DFT results

[rev-vdW-DF2] In3AlNSb3 (P3m1), on the lattice of In3AlNAs3: average DOS within approximately ±0.2 eV of the Fermi level = 0.164 states/eV per atom
[HSE06] BaCu4P2 (R-3m), -3% biaxial strain parallel to (0001): average DOS within approximately ±0.2 eV of the Fermi level = 0.179 states/eV per atom
[LDA] Sc4CoCu2Ga (R-3m): average DOS within approximately ±0.2 eV of the Fermi level = 0.644 states/eV per atom
[r²SCAN+rVV10] K2NiCoH6 (P-3m1): average DOS within approximately ±0.2 eV of the Fermi level = 0.257 states/eV per atom, near-E_F spin polarization = -100 %, largest on-site spin moment = 0.859 μB
[r2SCAN] molybdenum(III) bromide (Pm-3m) (remark: not the ground state; doubtful: the run may have ended in a false, metastable or unconverged electronic or spin state): average DOS within approximately ±0.2 eV of the Fermi level = 1.425 states/eV per atom, ⟨v_F⟩ = 3.367 10⁵ m/s, largest on-site spin moment = 0.000 μB
[rev-vdW-DF2] TaIrCuAl5 (P3m1): average DOS within approximately ±0.2 eV of the Fermi level = 0.432 states/eV per atom
[AM05] Ba2SnTe5 (Cm): average DOS within approximately ±0.2 eV of the Fermi level = 0.081 states/eV per atom
[HSEsol] Ti2Ni4CdGa (P4/mmm) (remark: doubtful: the k-mesh, or the interpolation on it, may be too coarse): average DOS within approximately ±0.2 eV of the Fermi level = 0.499 states/eV per atom
[PBEsol] L12 HfPt3: average DOS within approximately ±0.2 eV of the Fermi level = 0.065 states/eV per atom, Voigt–Reuss–Hill shear modulus = 125.7 GPa, Hill-averaged Young's modulus = 324.4 GPa, C11 = 393.5 GPa, C12 = 191.0 GPa, C44 = 145.2 GPa
[LDA] B2 CoGa (Pm-3m), at 20 GPa: average DOS within approximately ±0.2 eV of the Fermi level = 0.628 states/eV per atom, ⟨v_F⟩ = 2.896 10⁵ m/s
[r2SCAN] CoNi5Cu4 (P4/mmm), -2.4% uniaxial strain along [100], other dimensions held (remark: doubtful: the average over energy may be far from the value at the Fermi level itself, and can even change the other way): average DOS within approximately ±0.2 eV of the Fermi level = 0.873 states/eV per atom
[PBEsol+SOC] TiNi4Pt5 (P4/mmm): average DOS within approximately ±0.2 eV of the Fermi level = 1.423 states/eV per atom, largest on-site spin moment = 0.583 μB, maximum absolute m_orb over all atomic sites = 0.069 μB
[rev-vdW-DF2] HfTaC2 (R-3m): average DOS within approximately ±0.2 eV of the Fermi level = 0.275 states/eV per atom, ⟨v_F⟩ = 7.556 10⁵ m/s
[WC] MoIr3 (P6_3/mmc), -1.5% biaxial strain parallel to (0001), zero out-of-plane strain (remark: doubtful: the average over energy may be far from the value at the Fermi level itself, and can even change the other way): average DOS within approximately ±0.2 eV of the Fermi level = 0.571 states/eV per atom
[HSE12s] WPt4Cu3 (I4/mmm): average DOS within approximately ±0.2 eV of the Fermi level = 0.296 states/eV per atom
[WC] AuIn4 (I4_1/a): average DOS within approximately ±0.2 eV of the Fermi level = 0.405 states/eV per atom
[PBEsol] WTaPd4 (P4/mmm): average DOS within approximately ±0.2 eV of the Fermi level = 0.731 states/eV per atom
[r²SCAN+SOC] MgTi3Ru4 (R-3m), +1% biaxial strain parallel to (0001): average DOS within approximately ±0.2 eV of the Fermi level = 0.621 states/eV per atom, energy relative to the unstrained structure = 2.528 meV atom⁻¹, mean in-plane stress (negative in compression) = 2.916 GPa
[SCAN] IrCoAl2 (P4/mmm), +2% biaxial strain parallel to (001): average DOS within approximately ±0.2 eV of the Fermi level = 0.215 states/eV per atom, ⟨v_F⟩ = 6.420 10⁵ m/s, near-E_F spin polarization = 25.60 %, largest on-site spin moment = 0.658 μB
[PBEsol] Nb6C (P-31m): average DOS within approximately ±0.2 eV of the Fermi level = 0.979 states/eV per atom
[PBEsol] Ag4Co (Ibam), +0.75% uniaxial strain parallel to [100]: average DOS within approximately ±0.2 eV of the Fermi level = 0.717 states/eV per atom, near-E_F spin polarization = -58.94 %, largest on-site spin moment = 1.650 μB, energy relative to the unstrained structure = 0.152 meV atom⁻¹, uniaxial stress (tension positive) = 0.368 GPa
[TASK] Ba4AsS3 (Pm-3m), +2.4% biaxial strain parallel to (111): average DOS within approximately ±0.2 eV of the Fermi level = 0.574 states/eV per atom
[optPBE-vdW] Mn2Fe5Pt3 (P2/m), at the lattice parameters of Mn2Fe5Ni3 (remark: doubtful): average DOS within approximately ±0.2 eV of the Fermi level = 1.188 states/eV per atom, near-E_F spin polarization = -4.80 %, largest on-site spin moment = 2.334 μB
[HSE06] HgSnBi2 (Fm-3m) (remark: doubtful): average DOS within approximately ±0.2 eV of the Fermi level = 0.502 states/eV per atom, ⟨v_F⟩ = 10.85 10⁵ m/s